First-principles data

We ran HSE06 on Ca1 Cu1 O6 Sc1 Sr1 (No. 216) (remark: doubtful: it includes the strain energy of another functional's geometry) and found that its mixing enthalpy with respect to Fm-3m Sr2ScCuO6 and Fm-3m Ca2ScCuO6 is 3.299 meV atom⁻¹.
When the (101) surface of BaRh2B2 (I4/mmm) (7.3 Å film) is calculated with HSE06 (remark: doubtful: it includes the strain energy of another functional's geometry), the surface energy γ is 1.44 J/m².
When indium incorporated on the silicon sublattice (site 6 of 8) in Ge1 Si11 (No. 42) (substitution level 1/33) is calculated with LDA (remark: doubtful), the net spin magnetisation per cell is 0.000 μ_B and the largest local magnetic moment (spin contribution) is 0.000 μ_B.
When Zr substituting for Ta in Ta2PdS6 (C2/m) (1 in 6) is calculated with r2SCAN+D3(BJ), the mean density of states in a window of roughly ±0.4 eV centred on EF is 0.206 states/eV per atom.
When indium incorporated on the aluminum sublattice in V2Ir3Al intermetallic (No. 123) (substitution level 1/4) is calculated with PET-OMat-S (machine-learned potential), the substitution energy is 2.38 eV.
When the (110) surface of Ta3Si (tantalum silicide) (No. 82) (t_film = 14.4 Å) is calculated with TASK, the calculated electronic band gap is 0.00 eV. Experiment gives bulk Ta3Si (A15, Pm-3n) a band gap of 0 eV (a metal, no gap).
We ran LDA on a neutral sodium vacancy defect (site 2 of 2) in Na2LaBiTe4 (sodium lanthanum bismuth telluride) (No. 10) (32-atom supercell, referenced to the pure elements) (remark: doubtful: it includes the strain energy of another functional's geometry) and found that its E_f is 2.99 eV.
We ran PBEsol on the (11-20) surface of SrCaZn2Sn2 (P3m1) (9.3 Å film) and found that its work function is 3.44 eV.
When U2Ni2In intermetallic (No. 127) is calculated with r²SCAN, the mean density of states in a window of roughly ±0.2 eV centred on EF is 1.333 states/eV per atom, the DOS spin polarization near EF is 39.72 % and the largest local magnetic moment (spin contribution) is 2.007 μ_B.
When a neutral silicon vacancy defect in YRhPtSi2 (yttrium rhodium platinum silicide) (No. 119) (periodic cell with 25 atoms) is calculated with PBEsol, the mean density of states in a window of roughly ±0.4 eV centred on EF is 0.483 states/eV per atom.
When a (010)-oriented As3 Ga6 P2 Sb1 surface (No. 8) (t_film = 6.0 Å) is calculated with r²SCAN, the electron affinity (EA) is 4.52 eV.
When Ti4Ru5Ge (P4/mmm) is calculated with SevenNet-l3i5 (machine-learned potential), the volume per atom is 14.5 Å³/atom.
When Ca3Ag6SnSi5 (calcium silver tin silicide) (No. 42) is calculated with HSE06, the volume per atom is 20.1 Å³/atom.
When O substituting for N in Sc4SnBiN2 (P-6m2) (1 in 8) is calculated with r²SCAN, the mean density of states in a window of roughly ±0.4 eV centred on EF is 0.448 states/eV per atom.
We ran PBEsol on In3Se4 (indium selenide) (No. 12) and found that its Debye temperature derived from elastic moduli is 195.6 K.
We ran LDA on As substituting for Te in Cs6OTe2 (Fm-3m) (25% As) and found that its net spin magnetisation per cell is 1 μ_B.